Q: What does r2SCAN meta-GGA give for CuTaS3 [Pnma] (+1.5% biaxial strain in the (001) plane, other dimensions held)?
A: The ⟨d$_{NN}$⟩ is 2.280 Å, the shortest S nearest-neighbour distance is 2.271 Å and the distance from S to its farthest first-shell neighbor is 2.775 Å.

Q: What does DFT (PBEsol) give for Au$_3$AgSb (gold silver antimonide) [P2/m, monoclinic] (on the lattice of Au3InSb)?
A: The ⟨d$_{NN}$⟩ is 2.796 Å and the mean distance d$_{avg}$ of the 11 nearest atoms from the Ag site is 3.103 Å.

Q: What does DFT (PBEsol) give for ordered W$_{0.5}$Mo$_{0.5}$O$_2$ [Pnc2, orthorhombic] (on the lattice of WTiO4)?
A: The ⟨d$_{NN}$⟩ is 1.982 Å and the mean distance d$_{avg}$ of the 6 nearest atoms from the Mo site is 2.021 Å.

Q: What does r2SCAN meta-GGA give for BiAlO3 [P63/mmc] (on the lattice of YAlO3)?
A: The ⟨d$_{NN}$⟩ is 1.899 Å and the mean distance d$_{avg}$ of the 6 nearest atoms from the Bi site is 2.279 Å.

Task: estimate the DFT (PBE) result for a sheet of ScSbSeTe2.
Answer: ⟨d$_{NN}$⟩ 2.807 Å, height difference Δz between the highest and lowest atoms 6.998 Å, length of lattice vector a 4.095 Å, unit-cell edge length b 7.333 Å and mean distance d$_{avg}$ of the 6 nearest atoms from the Sc site 2.890 Å

Q: What does DFT (PBEsol) give for Y$_2$Sc$_5$GaN$_8$ (yttrium scandium gallium nitride) [P4/mmm, tetragonal] (+2% biaxial strain in the (001) plane, other dimensions held)?
A: The ⟨d$_{NN}$⟩ is 2.214 Å, the shortest Sc nearest-neighbour distance is 2.186 Å and the distance from Sc to its farthest first-shell neighbor is 2.342 Å.

Q: What does r2SCAN meta-GGA give for PbCdSe$_2$ (lead cadmium selenide) [R$\bar{3}$m, rhombohedral] (on the lattice of PbHgSe2)?
A: The ⟨d$_{NN}$⟩ is 2.936 Å and the mean distance d$_{avg}$ of the 6 nearest atoms from the Cd site is 2.888 Å.

Task: estimate the DFT (PBEsol) result for Cr$_3$Te$_2$Se [P$\bar{6}$m2, hexagonal] (on the lattice of V3Te2Se).
Answer: ⟨d$_{NN}$⟩ 2.628 Å and mean first-shell distance ⟨R⟩ for the Cr site 2.657 Å

Q: What does DFT (PBE) give for MnFe$_2$ intermetallic [Fmmm, orthorhombic] (+4.5% shear strain between [001] and [100])?
A: The ⟨d$_{NN}$⟩ is 2.393 Å, the shortest Fe nearest-neighbour distance is 2.393 Å and the distance from Fe to its farthest first-shell neighbor is 2.518 Å.

Task: estimate the DFT (PBEsol) result for NiPtGeSi [Pmn2$_1$, orthorhombic] (+3% uniaxial strain along [010], other dimensions held).
Answer: ⟨d$_{NN}$⟩ 2.415 Å, shortest Ni nearest-neighbour distance 2.375 Å and distance from Ni to its farthest first-shell neighbor 3.124 Å

Q: What does DFT (PBE) give for Ti$_5$HfC$_3$N$_3$ [Pm, monoclinic] (+1.5% shear strain between [001] and [010])?
A: The ⟨d$_{NN}$⟩ is 2.136 Å, the shortest N nearest-neighbour distance is 2.117 Å and the distance from N to its farthest first-shell neighbor is 2.238 Å.

Q: What does DFT (PBE) give for VSe [P63/mmc] (on the lattice of VP)?
A: The ⟨d$_{NN}$⟩ is 2.395 Å and the mean distance d$_{avg}$ of the 6 nearest atoms from the Se site is 2.395 Å.

Task: estimate the DFT (PBE) result for PbVGe$_2$ (lead vanadium germanide) [P3m1, trigonal] (on the lattice of PbSiGe2).
Answer: ⟨d$_{NN}$⟩ 2.642 Å and mean distance d$_{avg}$ of the 4 nearest atoms from the V site 2.540 Å

Q: What does DFT (PBEsol) give for calcite-type InBO$_3$ (-1.5% biaxial strain in the (0001) plane, other dimensions held)?
A: The ⟨d$_{NN}$⟩ is 1.529 Å, the shortest B nearest-neighbour distance is 1.375 Å and the distance from B to its farthest first-shell neighbor is 1.375 Å.

Q: What does DFT (PBEsol) give for ZrCdO$_2$Se [P4/mmm, tetragonal] (on the lattice of CdTiO2Se)?
A: The ⟨d$_{NN}$⟩ is 2.210 Å and the mean distance d$_{avg}$ of the 4 nearest atoms from the Zr site is 1.900 Å.

Q: What does DFT (PBEsol) give for SnSi$_2$ (tin silicide) [P3m1, trigonal] (on the lattice of GeSi2)?
A: The ⟨d$_{NN}$⟩ is 2.345 Å and the mean distance d$_{avg}$ of the 4 nearest atoms from the Sn site is 2.432 Å.